Calculated properties

Task: estimate the DFT (r2SCAN) result for an O vacancy in the interfacial region between Al2O3 and the Ga-terminated GaAs(001) substrate (0.1 Å into the amorphous Al2O3 from interface 1, the upper cation-terminated (001) face of GaAs against Al2O3) (remark: one site in one model; one charge is only metastable; the glass itself may hold the carrier; includes a wider rearrangement of the stack; a lower structure may be missing; the same calculation in HSE06 missed its lab check).
Answer: transition level above valence band of GaAs (+2/+1) 1.35 eV and transition level above valence band of GaAs (+2/0) 1.10 eV

Q: What does r2SCAN ΔSCF on r2SCAN+rVV10 geometries give for a surface Hf atom (bonded to 6 O, and to O of the adsorbate; 3.0 Å below the adsorbate-free surface's top heavy atom) beside the adsorbed product of the step O-H* + Ti(OiPr)4 → O-Ti(OiPr)3* + iPrOH on amorphous HfO2 with a surface OH density of 6.7 nm⁻² (coverage 0.84 per nm²) (remark: its lab check passed, but had no case like this; one small patch, and a learned potential made the glass; the product may have lower forms; less sure for a transition metal in a compound)?
A: The core-level Hf 4f7/2 binding-energy shift (relative to the substrate's own line) is 0.46 eV, the initial-state part of the Hf 4f7/2 shift (relative to the substrate's own line) is 0.43 eV and the final-state (screening) part of the Hf 4f7/2 shift (relative to the substrate's own line) is 0.03 eV.

Task: estimate the DFT (r2SCAN) result for Se substituted for the threefold-coordinated N of a dangling bond backed by three Ga, near the Al2SiO5/GaN(0001) interface (1.2 Å into the GaN from interface 2, the N face, (000-1), of GaN against Al2SiO5) (remark: one site in one model; includes a wider rearrangement of the stack; not checked against measurements).
Answer: passivation reaction energy (negative if exothermic) exchanging atoms with trigonal Se and N2 molecules (Fermi level at mid-gap of GaN) -1.00 eV

Task: estimate the r2SCAN ΔSCF result for a Zn atom (neighbours O at 1.89, 1.90, 1.91 and 2.26 Å; nearest metal Zn at 2.89 Å; 2.17 Å from the defect) at interstitial H (charge +1; as a hydroxyl; nearest metals Zn at 2.2 Å, Zn at 2.4 Å, Zn at 2.4 Å, Zn at 2.7 Å and In at 2.7 Å) in amorphous In-Zn oxide (In:Zn = 1:5) (remark: not checked against measurements; a learned potential made the glass; includes a lasting rearrangement of the glass; without the cell's charged background, about 0.2 eV higher per unit of positive charge).
Answer: core-level Zn 2p binding-energy shift (relative to its element's mean in the defect-free film) 0.37 eV